DFT results

## tetragonal ordered Ba0.25Sr0.75S in P4/mmm, No. 123, point defect V_{Sr}[0] (site 2 of 2), 32-atom cell, from the pure elements
optPBE-vdW results
remark: doubtful: it includes the strain energy of another functional's geometry
ΔEf: 7.34 eV

## rhombohedral YAgAl4Ge2 (11-20) in R-3m, No. 166, 8.4 Å film
DFT-r2SCAN results
work function φ: 4.23 eV

## mitrofanovite Pt3Te4, point defect Ti_{Pt} (next to 6 Te), 1 in 12
DFT-r2SCAN results
substitution energy E_sub: -0.19 eV

## orthorhombic MgHg2Te3 (100) in Cmc21, No. 36, 6.9 Å film
HISS results
computed energy band gap: 2.72 eV

## tetragonal Ta2NbW5 (100) in I4/mmm, No. 139, 9.0 Å film
DFT-PBEsol results
surface energy per unit area: 3.24 J/m2

## cubic Ni3In7 in Im-3m, No. 229, point defect Pb_{In} (4-fold site), 1 in 28
SG4 results
remark: doubtful: it includes the strain energy of another functional's geometry
substitution energy E_sub: 0.35 eV

## tetragonal AgCu2PSe4 in I-42m, No. 121
MS0 results
computed smallest valence-to-conduction band gap at the same k-point: 0.592 eV

## orthorhombic MoPd5 in Cmmm, No. 65
DFT-HSE06 results
electronic DOS in a window of about ±0.4 eV centered on the Fermi energy: 0.610 states/eV per atom